v2-sregTM gives CaCd2MgO4 (Cmmm, #65) (remark: doubtful) a direction-averaged hole mass mh (harmonic mean) of 0.728 m_0.